amorphous indium zinc oxide with an atomic In:Zn ratio of 2:1, In atom (bonded to 6 O; 3.93 Å from the defect) at interstitial H (charge +1; as a hydroxyl; nearest metals Zn at 2.4 Å, Zn at 2.5 Å, In at 2.6 Å, In at 2.7 Å and In at 2.9 Å) by r2SCAN meta-GGA (remark: such values missed their lab check, which had only other elements; a learned potential made the glass) → quadrupole coupling C_Q of ¹¹⁵In -212 MHz, field-gradient asymmetry η 0.77
amorphous In-Zn oxide (In:Zn = 5:1), In atom (bonded to 5 O at 2.09 to 2.19 Å), defect-free, quenched sample 2 by r2SCAN meta-GGA (remark: such values missed their lab check, which had only other elements; a learned potential made the glass) → quadrupole coupling C_Q of ¹¹⁵In 239 MHz, field-gradient asymmetry η 0.68
amorphous mixed oxide of indium, gallium and zinc in the atomic proportions 2:1:1, In atom (bonded to 4 O at 2.01 to 2.13 Å), undefected host, quenched structure no. 1 by r2SCAN meta-GGA (remark: such values missed their lab check, which had only other elements; a learned potential made the glass) → quadrupole coupling C_Q of ¹¹⁵In 207 MHz, field-gradient asymmetry η 0.29
a-In2O3, In atom (bonded to 5 O; 2.95 Å from the defect) at an O vacancy holding two H (charge +2; as one H on metal and a hydroxyl; the missing O was bonded to 4 In; nearest metals In at 2.1 Å, In at 2.5 Å, In at 2.8 Å, In at 2.9 Å and In at 3.5 Å) by HSE06 on r2SCAN geometries (remark: such values missed their lab check, which had only other elements; a learned potential made the glass) → quadrupole coupling C_Q of ¹¹⁵In 294 MHz